r2SCAN ΔSCF on r2SCAN+rVV10 geometries gives a Cl atom (in Cl2H2MoO2; bonded to Mo) of the adsorbed product of the step O-MoCl3(OH)* + H2O → O-MoCl2(OH)2* + HCl (earlier: MoCl5 binds at O-H and loses Cl as HCl, then H2O replaces the grafted group's Cl with OH, releasing HCl) on hydroxylated α-cristobalite SiO2(101) (single silanols, 4.9 OH/nm²) (coverage 0.61 per nm²) (remark: not checked against measurements; the product may have lower forms) a core-level Cl 2p3/2 binding-energy shift (relative to Cl bonded to H in gaseous HCl) of -2.20 eV, an initial-state part of the Cl 2p3/2 shift (relative to Cl bonded to H in gaseous HCl) of 0.14 eV and a final-state (screening) part of the Cl 2p3/2 shift (relative to Cl bonded to H in gaseous HCl) of -2.34 eV.

DD-r2SCAN predicts that interstitial P in zinc-blende GaP (F-43m) (in its lowest form at each charge) (remark: not checked against measurements) has a transition level above valence band (0/-1) of 1.27 eV, a pressure coefficient of the transition level's height above the valence band (0/-1) of 3 meV/GPa and a pressure coefficient of the transition level's depth below the conduction band (0/-1) of -21 meV/GPa.